Formula; Symmetry; System; Functional; Result
GeAsSe; Pnna; -; r2SCAN+rVV10; E_form -0.20 eV per atom
Rh₂WO₆; P4₂/mnm, no. 136; Na in an interstitial position (Naᵢ); r²SCAN; "E_b of one added Na atom -0.11 eV; voltage for inserting one sodium atom -0.11 V; effective volume of one added sodium atom 8.4 Å^3; net spin moment change of the simulation cell after inserting one sodium atom 0.00 μB"
PbGe₂O₆; P4₂/mnm, no. 136; -; r²SCAN; E_form -1.46 eV per atom
(001)-oriented IrIn₆ surface; P4/mmm, no. 123; -; r²SCAN; surface energy σ 0.30 J m-2
Ba7MgAs16S32; P1; -; HSEsol; average volume per atom 26.2 Å^3/atom
Sc₃₀Sb₆NTe₃₀; P1, no. 1; non-spin-polarized; r2SCAN+rVV10; E_form -1.36 eV per atom
antiperovskite Co₃SnC; -; -; r²SCAN; "maximum magnetic moment on an individual atom 0.97 μB; net magnetization 0.60 T; absolute value of the spin polarization at E_F 43 %; energy of the lowest non-ferromagnetic order relative to the ferromagnetic state 46 meV per magnetic atom"
(0001)-oriented CaAcAl surface; P6₃/mmc, no. 194; -; r²SCAN; vacuum work function 2.63 eV
(10-10)-oriented hexagonal Sc₃In surface; -; -; r²SCAN; vacuum work function 3.87 eV
ScZrN2; P63/mmc; (20-21) surface; r²SCAN; surface energy σ 1.98 J m-2
(131)-oriented Zr₃SiN surface; Cmcm, no. 63; -; r2SCAN+rVV10; surface energy σ 2.26 J m-2
NiGeO₃; R-3, no. 148; -; HSE06; total magnetic moment per atom 0.00 μB/atom
Ni3Bi2S2; I213; -; r2SCAN+rVV10; total magnetic moment per atom 0.00 μB/atom
Sc₂B; R-3m, no. 166; -; r²SCAN; "volumetric mass density 2.80 g/cc; cohesive energy 4.85 eV per atom; electronic density of states at the Fermi level N(E_F) 0.559 per eV per atom"
La₃Pt₂Zn₃; Cmcm, no. 63; -; r²SCAN; E_form -0.80 eV per atom
Nb₆InBi; Pm-3, no. 200; -; r2SCAN+rVV10; "volumetric mass density 9.73 g/cc; ΔE vs. competing phases 21 meV/atom; cohesive energy 5.79 eV per atom; electronic density of states at the Fermi level N(E_F) 1.36 per eV per atom"
NiOs₂Al₃; Cmmm, no. 65; -; r²SCAN; E_form -0.57 eV per atom
Ti₂NbC; C2/m, no. 12; -; r²SCAN; K_0 158 GPa
GeSi₂S₆; C2/c, no. 15; -; r2SCANh; E_form -0.59 eV per atom
Li₂HgSiSe₄; I-42m, no. 121; -; HSE06; calculated smallest direct gap 2.33 eV
RhAsPo; P2₁3, no. 198; -; r2SCAN+rVV10; "volumetric mass density 10.27 g/cc; cohesive energy 4.18 eV per atom"
Zr₃SiO₈; I-42m, no. 121; -; HSE06; calculated smallest direct gap 5.89 eV
ordered Sr₀.₂₅Ca₀.₇₅O; Pm-3m, no. 221; -; r2SCAN0; average volume per atom 14.6 Å^3/atom
Sr₄FePtO₈; Cmmm, no. 65; -; r²SCAN; average volume per atom 13.6 Å^3/atom
Li₃Ca₃In₈; Immm, no. 71; -; r2SCAN+rVV10; "volumetric mass density 5.17 g/cc; ΔE vs. competing phases 64 meV/atom; cohesive energy 2.78 eV per atom; electronic density of states at the Fermi level N(E_F) 0.29 per eV per atom"
rubidium metatitanate; Cmce, no. 64; -; r²SCAN; "volumetric mass density 3.71 g/cc; ΔE vs. competing phases 6 meV/atom; cohesive energy 5.06 eV per atom"
diamond-cubic germanium; Fd-3m, no. 227; As substitutional (As_Ge); the study of a defect (r2SCAN, against HSE06's band edges); defect formation energy at mid-gap under the most favorable growth conditions 0.60 eV
Y₇ScMo₈F₄₈; R-3, no. 148; -; r2SCAN+U; "elastic shear modulus 15 GPa; Young's modulus of elasticity 26 GPa"
YRhSi; Pnma; (210) surface, slab: large; r²SCAN; "ΔE_H₂O* (r2SCAN) -0.98 eV; ΔE_NH₃* (r2SCAN) -1.11 eV; H₂O adsorption energy minus NH₃ adsorption energy with the r2SCAN meta-GGA functional 0.131 eV"
ZnBeGe₂N₄; Pc, no. 7; -; r2SCAN+rVV10; average volume per atom 10.2 Å^3/atom
Tb(SeO3)Cl; Pnma; -; HSE06; static dielectric constant ε_0 8.1
(110)-oriented Fe₅Al₄Si surface; P4/mmm, no. 123; -; r²SCAN; surface energy σ 1.78 J m-2